Computed values

## BaMgSbH (No. 129)
PBEsol+D3 results
elastic tensor component C13: 25.76 GPa
elastic tensor component C33: 36.86 GPa
elastic tensor component C44: 36.32 GPa
Poisson's ratio (Voigt–Reuss–Hill average): 0.207
longitudinal sound speed in the polycrystalline material: 3.818 km/s
aggregate shear-wave velocity VS: 2.321 km/s

## Sr4CuAuSb2 (P4/mmm)
r²SCAN results
elastic tensor component C13: 16.95 GPa
elastic tensor component C33: 81.69 GPa
elastic tensor component C44: 18.82 GPa
Poisson's ratio (Voigt–Reuss–Hill average): 0.248
longitudinal sound speed in the polycrystalline material: 3.481 km/s
aggregate shear-wave velocity VS: 2.015 km/s